DFT results

We ran r²SCAN+SOC on C₁₄H₁₂F₂N₆O₂S (P-1) and found that its valence spin splitting is 0.00 meV, its valence spin splitting coefficient α is 0.00 eV Å, its conduction spin splitting is 0.00 meV and its conduction spin splitting coefficient α is 0.00 eV Å. When C₈H₁₀BaN₄O₈ (P-1) is calculated with r²SCAN+SOC, the valence spin splitting is 0.00 meV, the valence spin splitting coefficient α is 0.00 eV Å, the conduction spin splitting is 0.00 meV and the conduction spin splitting coefficient α is 0.00 eV Å.